Formula & Symmetry & System & Method & Remark & Result \\
\hline
ZnTl2Se4 & I-4 & - & r2SCAN meta-GGA & - & lowest optical phonon at the zone centre (negative if imaginary) 48.82 cm⁻¹; mean lattice thermal conductivity at 300 K 2.487 W/(m K); lattice thermal conductivity across the c axis at 300 K 2.508 W/(m K); lattice thermal conductivity along the c axis at 300 K 2.445 W/(m K); mean lattice thermal conductivity at 300 K with a single isotope of each element 2.509 W/(m K) \\
GaMn2Ti & Fm-3m, cubic & -2.4% equibiaxial strain in (001) & r2SCAN meta-GGA & doubtful & lowest optical phonon at the zone centre (negative if imaginary) 172.1 cm⁻¹ \\
Zn2NiRh & P4/mmm, tetragonal & - & SOGGA & - & lowest optical phonon at the zone centre (negative if imaginary) 86.79 cm⁻¹ \\
Al5P2As2Bi & R3m, rhombohedral & - & optB88-vdW & - & lowest optical phonon at the zone centre (negative if imaginary) 36.76 cm⁻¹ \\
AlGa4Sb4As & Imm2, orthorhombic & - & PET-OMat-S (machine-learned potential) & - & lowest optical phonon at the zone centre (negative if imaginary) 45.07 cm⁻¹ \\
SnLa2Se & R-3m, rhombohedral & - & PET-OMat-S (machine-learned potential) & - & lowest optical phonon at the zone centre (negative if imaginary) 89.32 cm⁻¹ \\
Ba2SeTe & R3m, rhombohedral & - & DFT (PBEsol) & - & lowest optical phonon at the zone centre (negative if imaginary) 63.47 cm⁻¹ \\
Au2BrI & P-421m, tetragonal & +1% [110] uniaxial strain, lateral dimensions fixed & rVV10 & - & lowest optical phonon at the zone centre (negative if imaginary) 20.00 cm⁻¹ \\
Ti3Mg2 & R-3m & -1.6% biaxial strain in the (0001) plane & MACE-MPA-0 (machine-learned potential) & - & lowest optical phonon at the zone centre (negative if imaginary) 123.4 cm⁻¹ \\
Y3PdNiCuAl3 & P-6 & - & PET-OMat-S (machine-learned potential) & - & lowest optical phonon at the zone centre (negative if imaginary) 99.24 cm⁻¹ \\
Ag2RhO2F & P-3m1 & - & SevenNet-0 (machine-learned potential) & - & lowest optical phonon at the zone centre (negative if imaginary) -42.24 cm⁻¹ \\
In3PtLa & I4mm, tetragonal & +2% (001) biaxial strain, out-of-plane dimension fixed & HSE06 hybrid DFT & - & lowest optical phonon at the zone centre (negative if imaginary) 33.29 cm⁻¹ \\
FeIr2Rh & I-4m2 & at 6 GPa & DFT (PBEsol) & - & lowest optical phonon at the zone centre (negative if imaginary) 145.6 cm⁻¹ \\
ZrTaFeAl3 & R3m & - & EAM (force field) & doubtful: it relaxed to a cell whose proportions differ from the given one's by over 8% & lowest optical phonon at the zone centre (negative if imaginary) 39.02 cm⁻¹ \\
B19 IrMo & - & -1% equibiaxial strain in (001) & vdW-DF2 & - & lowest optical phonon at the zone centre (negative if imaginary) 94.59 cm⁻¹ \\
Pb2Mn & I4/mcm, tetragonal & applied [110]–[001] shear of +3% & DFT (PBEsol) & - & lowest optical phonon at the zone centre (negative if imaginary) 51.95 cm⁻¹ \\
CrB-type NbB & - & +4.5% equibiaxial strain in (010) & DFT (PBEsol) & - & lowest optical phonon at the zone centre (negative if imaginary) 189.4 cm⁻¹ \\
LaSrO4 & Cm, monoclinic & +2.25% equibiaxial strain in (100) & PET-OMat-S (machine-learned potential) & - & lowest optical phonon at the zone centre (negative if imaginary) 96.71 cm⁻¹ \\
TiNbGe & I4/mmm, tetragonal & at the lattice parameters of HfTiGe & SevenNet-l3i5 (machine-learned potential) & - & lowest optical phonon at the zone centre (negative if imaginary) 86.41 cm⁻¹ \\
Hf2Sn & Cmmm & +2% biaxial strain in the (100) plane & r2SCAN meta-GGA & - & lowest optical phonon at the zone centre (negative if imaginary) 81.37 cm⁻¹ \\
Zn2Hg2SSe3 & R3m, rhombohedral & - & r2SCAN meta-GGA & - & lowest optical phonon at the zone centre (negative if imaginary) 15.84 cm⁻¹ \\
CuAu-type IrNb & - & +1.6% equibiaxial strain in (110) & r2SCAN meta-GGA & - & lowest optical phonon at the zone centre (negative if imaginary) 138.9 cm⁻¹ \\
MnZr2Ta & Immm, orthorhombic & - & HSE06 hybrid DFT & - & lowest optical phonon at the zone centre (negative if imaginary) 65.02 cm⁻¹ \\
Ga3Sr2Ge & Pmm2, orthorhombic & - & DFT (PBEsol) & - & lowest optical phonon at the zone centre (negative if imaginary) 44.56 cm⁻¹ \\